Simulation summary

crystal; space group; case; theory; remark; E_surf [J m-2]
CdBe3S4; R3m; (11-20) surface; r2SCAN meta-GGA; -; 0.32
orthorhombic Sr2GeS4 (001) surface; No. 40; -; r2SCAN meta-GGA; -; 0.48
Na2HfWO6; R-3; (01-15) surface; r2SCAN meta-GGA; perhaps lowered by a distortion; 1.31
tetragonal Ni2SrSb2 (105) surface; No. 139; no spin; r2SCAN meta-GGA; -; 0.61
hexagonal Ga3CaBa3 (10-10) surface; No. 194; -; r2SCAN meta-GGA; -; 0.53
wurtzite-stannite CdCu2SiSe4 (120) surface; -; -; r2SCAN meta-GGA; -; 0.23
CaZn(CO3)2; R-3; (10-14) surface; r2SCAN meta-GGA; -; 0.49
tetragonal BaH2O (211) surface; No. 129; -; r2SCAN meta-GGA; -; 0.44
orthorhombic In2SiO5 (101) surface; No. 58; -; r2SCAN meta-GGA; -; 0.90
orthorhombic InAgS2 (010) surface; -; -; r2SCAN meta-GGA; -; 0.42
orthorhombic Ga5Co3Sc2 (010) surface; No. 72; -; r2SCAN meta-GGA; -; 1.56
monoclinic Sc6Te2S (11-1) surface; No. 14; -; r2SCAN meta-GGA; -; 0.99
W3Al2C; P4132; (310) surface; r2SCAN meta-GGA; -; 2.39
tetragonal Mo4VSi3 (112) surface; No. 140; -; r2SCAN meta-GGA; -; 2.59
trigonal Al2Co3Si (11-20) surface; No. 164; -; r2SCAN meta-GGA; -; 2.09
Cu2CdGeSe2S2; Pmn21; (110) surface; r2SCAN meta-GGA; -; 0.29
orthorhombic PdScSi (101) surface; No. 62; -; r2SCAN meta-GGA; -; 1.45
Nb2MnFe3; P63/mmc; (10-12) surface; r2SCAN meta-GGA; -; 2.71
rhombohedral Ni3C (11-23) surface; -; no spin; DFT (PBEsol); -; 2.20
tetragonal Cu2CaO4 (110) surface; No. 88; -; r2SCAN+U; -; 1.49
tetragonal BiBeHf (201) surface; No. 129; -; r2SCAN+rVV10; perhaps lowered by a distortion; 0.28
SiTe; R3m; (11-20) surface; r2SCAN+D4; -; 0.47
MgZnSnO4; P4122; (001) surface; r2SCAN meta-GGA; -; 1.29
monoclinic Gd2SiO5 (20-1) surface; No. 15; -; r2SCAN meta-GGA; -; 1.01